Calculated properties

Mg3Al2Si3O12 (Ia-3d) by r²SCAN+U, scaled to measurement -> Mn²⁺ emission energy (r2SCAN+U) 2.13 eV